Calculated properties

Within r²SCAN+U and HSE06, Mn2CaSr3O8 (space group P4mm) is found to have a frequency of the most intense IR-active phonon of 328 cm-1, an infrared intensity I_IR of the strongest IR-active phonon of 6417 km/mol, a sum of infrared (IR) band intensities of 18992 km/mol and a frequency of the highest polar LO mode of 779 cm-1.
Within r²SCAN, AgSrSF (space group P4/nmm) is found to have a frequency of the most intense IR-active phonon of 126 cm-1, an infrared intensity I_IR of the strongest IR-active phonon of 424 km/mol, a sum of infrared (IR) band intensities of 1158 km/mol and a frequency of the highest polar LO mode of 380 cm-1.
3R-WS2 (space group R3m) was studied in r²SCAN+rVV10 and r²SCAN, where its frequency of the most intense IR-active phonon equals 356 cm-1, its infrared intensity I_IR of the strongest IR-active phonon equals 6.39 km/mol, its sum of infrared (IR) band intensities equals 8.72 km/mol and its frequency of the highest polar LO mode equals 438 cm-1.
Within r²SCAN+U and HSE06, VCrO3 (space group R-3) is found to have a frequency of the most intense IR-active phonon of 502 cm-1, an infrared intensity I_IR of the strongest IR-active phonon of 2427 km/mol, a sum of infrared (IR) band intensities of 4686 km/mol and a frequency of the highest polar LO mode of 730 cm-1.
Within r²SCAN, Nb2Sr4O9 (space group P6_3/m) is found to have a frequency of the most intense IR-active phonon of 644 cm-1, an infrared intensity I_IR of the strongest IR-active phonon of 4752 km/mol, a sum of infrared (IR) band intensities of 12252 km/mol and a frequency of the highest polar LO mode of 789 cm-1.
SrGeTeO6 (space group P312) was studied in r²SCAN, where its frequency of the most intense IR-active phonon equals 527 cm-1, its infrared intensity I_IR of the strongest IR-active phonon equals 2154 km/mol, its sum of infrared (IR) band intensities equals 5321 km/mol and its frequency of the highest polar LO mode equals 741 cm-1.
Within r²SCAN, TaLaSr2N4 (space group Pmn2_1) is found to have a frequency of the most intense IR-active phonon of 561 cm-1, an infrared intensity I_IR of the strongest IR-active phonon of 2286 km/mol, a sum of infrared (IR) band intensities of 8917 km/mol and a frequency of the highest polar LO mode of 797 cm-1.
Within r²SCAN, lanthanum oxyselenide (space group I4/mmm) is found to have a frequency of the most intense IR-active phonon of 307 cm-1, an infrared intensity I_IR of the strongest IR-active phonon of 2692 km/mol, a sum of infrared (IR) band intensities of 4313 km/mol and a frequency of the highest polar LO mode of 549 cm-1.
Within r²SCAN+U and HSE06, CoBiF6 (space group P-1) is found to have a frequency of the most intense IR-active phonon of 431 cm-1, an infrared intensity I_IR of the strongest IR-active phonon of 881 km/mol, a sum of infrared (IR) band intensities of 3954 km/mol and a frequency of the highest polar LO mode of 598 cm-1.
LiBO2 (space group I-42d) was studied in r²SCAN, where its frequency of the most intense IR-active phonon equals 855 cm-1, its infrared intensity I_IR of the strongest IR-active phonon equals 993 km/mol, its sum of infrared (IR) band intensities equals 3403 km/mol and its frequency of the highest polar LO mode equals 1211 cm-1.
Within r²SCAN+U+rVV10 and HSE06, CrGe2F6 (space group C2/c) is found to have a frequency of the most intense IR-active phonon of 364 cm-1, an infrared intensity I_IR of the strongest IR-active phonon of 619 km/mol, a sum of infrared (IR) band intensities of 2479 km/mol and a frequency of the highest polar LO mode of 618 cm-1.
Within r²SCAN, Pb2PdSe2O6Cl2 (space group P2_1/c) is found to have a frequency of the most intense IR-active phonon of 711 cm-1, an infrared intensity I_IR of the strongest IR-active phonon of 1318 km/mol, a sum of infrared (IR) band intensities of 6650 km/mol and a frequency of the highest polar LO mode of 802 cm-1.
Ti2Tb2O5S2 (space group I4/mmm) was studied in r²SCAN, where its frequency of the most intense IR-active phonon equals 224 cm-1, its infrared intensity I_IR of the strongest IR-active phonon equals 5212 km/mol, its sum of infrared (IR) band intensities equals 20024 km/mol and its frequency of the highest polar LO mode equals 1027 cm-1.
Within r²SCAN+rVV10 and r²SCAN, HfGe2F8 (space group C2/m) is found to have a frequency of the most intense IR-active phonon of 54 cm-1, an infrared intensity I_IR of the strongest IR-active phonon of 1097 km/mol, a sum of infrared (IR) band intensities of 4571 km/mol and a frequency of the highest polar LO mode of 620 cm-1.
Within r²SCAN+U and HSE06, Co3FeSe4 (space group Cm) is found to have a frequency of the most intense IR-active phonon of 224 cm-1, an infrared intensity I_IR of the strongest IR-active phonon of 230 km/mol, a sum of infrared (IR) band intensities of 949 km/mol and a frequency of the highest polar LO mode of 274 cm-1.
ScCuS2 (space group P2/m) was studied in r²SCAN, where its frequency of the most intense IR-active phonon equals 217 cm-1, its infrared intensity I_IR of the strongest IR-active phonon equals 512 km/mol, its sum of infrared (IR) band intensities equals 2165 km/mol and its frequency of the highest polar LO mode equals 380 cm-1.
Ca2SrTe3 (space group Immm) was studied in r²SCAN+rVV10 and r²SCAN, where its frequency of the most intense IR-active phonon equals 143 cm-1, its infrared intensity I_IR of the strongest IR-active phonon equals 441 km/mol, its sum of infrared (IR) band intensities equals 1387 km/mol and its frequency of the highest polar LO mode equals 212 cm-1.
Within r²SCAN, Li2CdSiS4 (space group Pmn21) is found to have a frequency of the most intense IR-active phonon of 495 cm-1, an infrared intensity I_IR of the strongest IR-active phonon of 670 km/mol, a sum of infrared (IR) band intensities of 3114 km/mol and a frequency of the highest polar LO mode of 565 cm-1.
Within r²SCAN+rVV10 and r²SCAN, In2Ca5Sb6 (space group Pbam) is found to have a frequency of the most intense IR-active phonon of 164 cm-1, an infrared intensity I_IR of the strongest IR-active phonon of 984 km/mol, a sum of infrared (IR) band intensities of 3402 km/mol and a frequency of the highest polar LO mode of 223 cm-1.
ReFeCa2O6 (space group P2_1/c) was studied in PBEsol+U, where its frequency of the most intense IR-active phonon equals 590 cm-1, its infrared intensity I_IR of the strongest IR-active phonon equals 1483 km/mol, its sum of infrared (IR) band intensities equals 10991 km/mol and its frequency of the highest polar LO mode equals 678 cm-1.
Within r²SCAN+U and HSE06, ferric fluoride (space group Fd-3m) is found to have a frequency of the most intense IR-active phonon of 479 cm-1, an infrared intensity I_IR of the strongest IR-active phonon of 975 km/mol, a sum of infrared (IR) band intensities of 1759 km/mol and a frequency of the highest polar LO mode of 630 cm-1.
hexagonal caesium copper trichloride (space group P6_122) was studied in r²SCAN+rVV10 and HSE06, where its frequency of the most intense IR-active phonon equals 256 cm-1, its infrared intensity I_IR of the strongest IR-active phonon equals 99.5 km/mol, its sum of infrared (IR) band intensities equals 440 km/mol and its frequency of the highest polar LO mode equals 294 cm-1.
Ba2CaB6O12 (space group R-3) was studied in r²SCAN, where its frequency of the most intense IR-active phonon equals 1416 cm-1, its infrared intensity I_IR of the strongest IR-active phonon equals 6625 km/mol, its sum of infrared (IR) band intensities equals 16346 km/mol and its frequency of the highest polar LO mode equals 1525 cm-1.
Within r²SCAN+U and HSE06, V2HfSr3O9 (space group C2) is found to have a frequency of the most intense IR-active phonon of 198 cm-1, an infrared intensity I_IR of the strongest IR-active phonon of 2624 km/mol, a sum of infrared (IR) band intensities of 23542 km/mol and a frequency of the highest polar LO mode of 853 cm-1.
Fe3Rb5O6 (space group I-42d) was studied in r²SCAN+U and HSE06, where its frequency of the most intense IR-active phonon equals 608 cm-1, its infrared intensity I_IR of the strongest IR-active phonon equals 1661 km/mol, its sum of infrared (IR) band intensities equals 5948 km/mol and its frequency of the highest polar LO mode equals 722 cm-1.
Within r²SCAN and HSE06, PdCuF4 (space group P2_1/c) is found to have a frequency of the most intense IR-active phonon of 496 cm-1, an infrared intensity I_IR of the strongest IR-active phonon of 349 km/mol, a sum of infrared (IR) band intensities of 1165 km/mol and a frequency of the highest polar LO mode of 626 cm-1.
Within r²SCAN+rVV10 and r²SCAN, rock-salt rubidium bromide (space group Fm-3m) is found to have a frequency of the most intense IR-active phonon of 96 cm-1, an infrared intensity I_IR of the strongest IR-active phonon of 90.9 km/mol, a sum of infrared (IR) band intensities of 90.9 km/mol and a frequency of the highest polar LO mode of 130 cm-1. Experiment gives it a zone-centre LO phonon of 129 cm⁻¹.
AlAuAg2F6 (space group C2/m) was studied in r²SCAN, where its frequency of the most intense IR-active phonon equals 601 cm-1, its infrared intensity I_IR of the strongest IR-active phonon equals 538 km/mol, its sum of infrared (IR) band intensities equals 2568 km/mol and its frequency of the highest polar LO mode equals 667 cm-1.
Within r²SCAN and HSE06, BiGd3O7 (space group Cmcm) is found to have a frequency of the most intense IR-active phonon of 231 cm-1, an infrared intensity I_IR of the strongest IR-active phonon of 1701 km/mol, a sum of infrared (IR) band intensities of 8965 km/mol and a frequency of the highest polar LO mode of 673 cm-1.
VTi2MgO6 (space group R3) was studied in r²SCAN+U and HSE06, where its frequency of the most intense IR-active phonon equals 236 cm-1, its infrared intensity I_IR of the strongest IR-active phonon equals 2520 km/mol, its sum of infrared (IR) band intensities equals 13610 km/mol and its frequency of the highest polar LO mode equals 734 cm-1.
La5GaTe8 (space group I-4) was studied in r²SCAN+rVV10 and r²SCAN, where its frequency of the most intense IR-active phonon equals 106 cm-1, its infrared intensity I_IR of the strongest IR-active phonon equals 728 km/mol, its sum of infrared (IR) band intensities equals 3780 km/mol and its frequency of the highest polar LO mode equals 163 cm-1.
Within r²SCAN, barium yttrium oxide (space group Cmcm) is found to have a frequency of the most intense IR-active phonon of 212 cm-1, an infrared intensity I_IR of the strongest IR-active phonon of 1692 km/mol, a sum of infrared (IR) band intensities of 5977 km/mol and a frequency of the highest polar LO mode of 600 cm-1.